Calculated properties

CsCuIBr6 (#1) by HSE06 => calculated E_g^dir 2.07 eV, calculated band gap including spin-orbit coupling 1.97 eV